Ni2CrO5B ludwigite by HSE06 hybrid DFT → magnitude of the largest Cr magnetic moment within atomic spheres 2.46 Bohr magnetons, magnitude of the largest Ni magnetic moment within atomic spheres 1.71 Bohr magnetons, magnitude of the largest O magnetic moment within atomic spheres 0.14 Bohr magnetons
Sc7NCl12 (R-3) by HSE06 hybrid DFT → magnitude of the largest Sc magnetic moment within atomic spheres 0.45 Bohr magnetons
NaCaMoF6 (P-31c) by HSE06 hybrid DFT → magnitude of the largest Mo magnetic moment within atomic spheres 1.75 Bohr magnetons
MnV2O6 (P-31m) by HSE06 hybrid DFT → magnitude of the largest Mn magnetic moment within atomic spheres 4.11 Bohr magnetons
perovskite FeErO3 by HSE06 hybrid DFT (remark: 4f moments left out) → magnitude of the largest Fe magnetic moment within atomic spheres 3.98 Bohr magnetons; vs lab value: ordered moment = 4.6 μB (for Fe, 43 K)
CsNi2F6 (Fd-3m) by HSE06 hybrid DFT → magnitude of the largest Ni magnetic moment within atomic spheres 1.44 Bohr magnetons
BaMn3(BO3)4 (R32) by HSE06 hybrid DFT → magnitude of the largest Mn magnetic moment within atomic spheres 3.19 Bohr magnetons
Ni2BaF6 (P-31m) by HSE06 hybrid DFT → magnitude of the largest Ni magnetic moment within atomic spheres 1.76 Bohr magnetons